1. shorted Rh(110)/t-ZrO2(100) (P42/nmc)/Rh(110) capacitor, 8 cation planes thick, clamped to the polar phase's lattice, pseudocubic indices, fourfold axis in the plane along the polar phase's long axis, fcc Rh strained to fit the film, abrupt single-domain model, at the wider of its two interfaces: r²SCAN+rVV10 (remark: not checked against measurements; the film reconstructed here) distance between the film's outermost cation plane and the first electrode plane 2.73 angstrom, corrugation of the electrode plane nearest the film 0.33 angstrom, net Bader charge on the half of the electrode adjacent to the interface 0.14 e/nm², mean Bader charge q_Bader of the film's outermost O -1.20 e, z(outermost O) − z(outermost cations) in the film (z pointing outward) 1.01 angstrom